Simulation summary

| formula | symmetry | case | method | remark | result |
|---|---|---|---|---|---|
| Hf₂Ni₂Si₃ | P2₁/m, monoclinic | - | hybrid DFT (HSE06) | - | density of states within about 0.4 eV of the Fermi level 0.276 states/eV per atom |
| 3R-YCuO₂ | - | tungsten dopant on a copper site, 1 out of 13 | r2SCAN+D3(BJ) | - | substitution energy 3.00 eV |
| Mn3Ga4 | R-3m | - | optPBE-vdW | - | density of states within about 0.4 eV of the Fermi level 0.619 states/eV per atom; spin polarisation near the Fermi level -42.23 %; largest spin moment on one atom 2.473 μB |
| CuCoCl₃I | P1, triclinic | - | DFT (PBEsol) | - | magnetic moment 0.66 μB per atom |
| Al₆As₅Sb | C222, orthorhombic | neutral aluminum self-interstitial, 24 atoms/cell | DFT-LDA | - | calculated gap between filled and empty levels 0.000 eV |
| CoPtCu2 | I-4m2 | (100) surface, 3.7 Å film | DFT (PBEsol) | - | density of states within about 0.2 eV of the Fermi level 0.949 states/eV per atom; spin polarisation near the Fermi level -48.80 %; largest spin moment on one atom 1.694 μB |
| RuNi₂Al₃ | P-3m1, trigonal | neutral nickel vacancy, 36 atoms/cell | DFT (r2SCAN) | - | mean outward shift of the defect site's first shell of neighbours -0.082 Å; largest shift of a host atom 0.132 Å |
| SrMg₂PtIn(100) | I4mm, tetragonal | 8.7 Å thick layer | hybrid DFT (HSE06) | - | work function 3.32 eV |
| Pt₅Ni(10-10) | P-62m, hexagonal | 8.1 Å thick layer | HISS | - | magnetic moment 0.66 μB per atom |
| Ti₄C₃O | R-3m, rhombohedral | neutral interstitial nitrogen atom, 32-site supercell, all Δμ = 0 relative to the elemental phases | MACE-MPA-0 (machine-learned potential) | - | formation energy 1.68 eV |
| FeCo4Al3 | P4/mmm | (110) surface, 6.0 Å film | DFT (r2SCAN) | doubtful | surface energy 2.41 J/m² |
| MgCuSnS₄ | Imma, orthorhombic | neutral sulfur antisite on the copper site, 28 atoms/cell | hybrid DFT (HSE06) | doubtful: the cell, or its vacuum, may be too small for this result | density of states within about 0.4 eV of the Fermi level 0.325 states/eV per atom |
| PtSSe | C2/m | sheet, 2 layers | HSE06+D3 | - | calculated band gap 1.44 eV |
| BaLaPd₂P₂(11-20) | P-3m1, trigonal | 8.4 Å thick layer | MACE-MPA-0 (machine-learned potential) | - | surface energy 1.00 J/m² |
| Mg₂Pb₃S₃Se₂(11-20) | R3m, rhombohedral | 4.0 Å thick layer | AM05 | - | ionization energy 5.09 eV |
| Mg4Ag5Bi | P4/mmm | (110) surface, 9.5 Å film | HISS | - | calculated band gap 0.00 eV |